First-principles data

Crystal; System; Method; Remark; Result
non-crystalline SiO₂ with 4.1 surface OH groups per square nanometer; reaction O-H* + Ti(NMe2)4 → O-Ti(NMe2)3* + HNMe2 (Ti(NMe2)4 = tetrakis(dimethylamido)titanium), 1.45 nm² supercell; rev-vdW-DF2//r²SCAN+rVV10; "r2SCAN+rVV10 missed its lab check on barriers; a higher saddle may lie on the way; an unconfirmed saddle; one patch of a glass that a learned potential made; the saddle may be that of another motion; the slab has a lower form"; "apparent activation energy relative to the separated reactants -1.20 eV; largest on-path barrier, referenced to a local minimum along the path 0.03 eV"
bare Mo(110); "reaction MoO2Cl2 → MoOCl2* + O* at a full inhibitor layer of 1-hexyne (bound by BuCCH → C6H9* + ½ H2; 5.9 per nm²), less one molecule per cell,, 1.54 nm² cell"; optB88-vdW//r²SCAN+rVV10; "not checked against measurements; from a constrained structure, not a true saddle; other bonds change too; the top may be a constrained point on the way into the layer"; "apparent activation energy relative to the separated reactants -0.50 eV; increase in TS energy caused by the inhibitor, relative to the uninhibited surface, each at its best site 4.13 eV"
amorphous SiO₂ containing one OH for every six silicon atoms (simulated as Si₃₆O₇₅H₆); reaction Si-O + HCl → Si-Cl + H-O of one molecule with one Si-O bond, one typical bond, r = 1.64 Å, θ(Si–O–Si) = 132°, nearest neighbors of attacked Si: 4 O, of leaving O: 2 Si; r²SCAN on r²SCAN+rVV10 geometries; "barely checked against measurements; the glass is a bond-switching model; probably about 0.2 eV too low, to judge by coupled cluster on molecules; the highest of 2 saddles; includes a lasting rearrangement of the glass"; ΔE‡ (relative to the separated gas molecule and glass) 1.94 eV
non-crystalline HfO₂ with 6.7 surface OH groups per square nanometer; "reaction Hf(NMe2)4 → HfC8H24N4(H)* (in which the surface's O-H bond parts, with what it took from the surface in brackets; Hf(NMe2)4 = tetrakis(dimethylamido)hafnium) at a full inhibitor layer of methanesulfonic acid (bound by MeSO3H + OH* → CH3SO3* + H2O; 4.2 per nm²), 1.19 nm² supercell"; ωB97M-V//r²SCAN+rVV10; "not checked against measurements; one patch of a glass that a learned potential made; other bonds change too"; "apparent activation energy relative to the separated reactants 0.80 eV; surface reaction barrier starting from the adsorbed state 1.86 eV; increase in TS energy caused by the inhibitor, relative to the uninhibited surface, each at its best site 3.45 eV"